Sc4In2O9 (P-3c1) | HSE06 | computed electronic band gap: 5.47 eV
Y2MoO6 (P2/c, No. 13) | DD-RSH-CAM with spin-orbit coupling | computed electronic band gap: 4.87 eV
LiSbTeO6 (R3) | HSE06 | computed electronic band gap: 3.22 eV
RaMg2(AsO4)2 (R-3) | DD-r2SCANH with spin-orbit coupling | computed electronic band gap: 7.57 eV
AgCu2NbSe4 (P-42m, No. 111) | HSE06 | computed electronic band gap: 2.15 eV
Ho7S8 (Fm-3m) | r2SCAN (remark: 4f levels left out) | computed electronic band gap: 0.00 eV
MgZn2Te3 (Cc, No. 9) | HSE06 | computed electronic band gap: 2.59 eV
CeNiTeO6 (P42nm, No. 102) | r2SCAN+U | computed electronic band gap: 2.06 eV
CaF2 (Pnma) | DD-r2SCANH | computed electronic band gap: 13.26 eV [experiment: CaF2 (Fm-3m): band gap 12.0 eV (298 K)]
calcium pyrotantalate (C2/m, No. 12) | HSE06 | computed electronic band gap: 6.28 eV
ZnBeTe2 (I-42d, No. 122) | DD-r2SCANH with spin-orbit coupling | computed electronic band gap: 2.76 eV
Sc2(SeO3)2(SeO4) (P21/c, No. 14) | HSE06 | computed electronic band gap: 5.68 eV
BaPbTeO6 (P312, No. 149) | HSE06 | computed electronic band gap: 3.48 eV
InAlO3 (P63/mmc, No. 194), start: r²SCAN | GW (G0W0 from r2SCAN) | computed electronic band gap: 4.77 eV
Zn3Al2S6 (C2, No. 5) | HSE06 | computed electronic band gap: 3.86 eV
lanthanum stannate pyrochlore | HSE06 | computed electronic band gap: 4.48 eV [experiment: optical gap 3.93 eV (cubic, hydrothermal powder, 13 nm crystallites, from absorption edge, UV-vis diffuse reflectance)]
In4Se3S (P63mc, No. 186) | G0W0 with spin-orbit coupling | computed electronic band gap: 1.51 eV
LiGaPo2 (I-42d, No. 122) | HSE06 | computed electronic band gap: 1.39 eV
CuMg3O4 (Pm-3m, No. 221) | HSE06 | computed electronic band gap: 0.87 eV
Ca2PtGe3 (P6/mmm, No. 191) | r2SCAN | computed electronic band gap: 0.00 eV
Th3AsN3 (R-3, No. 148) | DD-RSH-CAM with spin-orbit coupling | computed electronic band gap: 1.01 eV
CuHg2BS4 (I-4, No. 82) | r2SCAN+D4 | computed electronic band gap: 0.48 eV
scandium sesquioxide (R-3c, No. 167) | PBE0 | computed electronic band gap: 6.80 eV [experiment: Sc2O3 (Ia-3): band gap 5.9 eV (single crystal)]
NaLi2Ag2 (P4/mmm, No. 123) | r2SCAN | computed electronic band gap: 0.00 eV